Task: estimate the RS-DDH result for Mn2Fr2BrCl5 (Amm2, #38) (remark: not the ground state).
Answer: computed band gap 5.6 eV

Task: estimate the DFT-PBEsol result for CoRh3Ca2 (R-3m, #166).
Answer: computed band gap 0.0 eV

Q: What does GAM give for iridium(IV) selenide (IrSe2) (P4_2/mnm, #136)?
A: The computed band gap is 0.0 eV.
Experiment gives IrSe2 (Pnma) an optical gap of 1.0 eV (298 K, approximate).

Task: estimate the DFT-r2SCAN result for SnCu2Te3 (Imm2, #44) (at a pressure of 1.5 GPa).
Answer: computed band gap 0.0 eV

Q: What does DFT-HSE06 give for orthorhombic calcium titanium trioxide (Pnma, #62)?
A: The computed band gap is 3.9 eV.
As measured, it has a band gap of 3.5 eV (perovskite, approximate).

Q: What does PBEsol+D3(BJ) give for AlIn4AsSb4 (R3m, #160)?
A: The computed band gap is 0.0 eV.

Q: What does HISS give for Pt2Mo (Immm, #71)?
A: The computed band gap is 0.0 eV.

Task: estimate the DFT-r2SCAN result for Ga2Al4Sb5As (R3, #146).
Answer: computed band gap 1.0 eV

Task: estimate the DFT-PBEsol result for Tl3SbS3 (R3m, #160).
Answer: computed band gap 1.1 eV
Measurements on Tl3SbS3 (R3m) find a band gap of 1.48 eV (direct).

Q: What does B3LYP give for Ga4AsPSb2 (I-4) (+0.5% uniaxial strain along [100])?
A: The computed band gap is 0.9 eV.

Task: estimate the HSE06+D3 result for Bi2H2ClI3 (P3m1).
Answer: computed band gap 1.5 eV

Task: estimate the DFT-HSE06 result for InNiYSi2 (I-4m2, #119).
Answer: computed band gap 0.0 eV

Q: What does r2SCAN+SOC give for W3Mo3Nb2Ta4 (I4/mmm, #139)?
A: The computed band gap is 0.0 eV.

Task: estimate the WC result for sodium fluoride (NaF) (P6_3/mmc, #194).
Answer: computed band gap 5.8 eV
As measured, NaF (phase not stated) has a band gap of 11.5 eV (single crystal, direct).

Q: What does GW (G0W0 from r2SCAN) give for Co4P4SeS3 (R3, #146)?
A: The computed band gap is 1.9 eV.

Q: What does PBEsol+D3 give for Na3LuBr6 (R3)?
A: The computed band gap is 4.5 eV.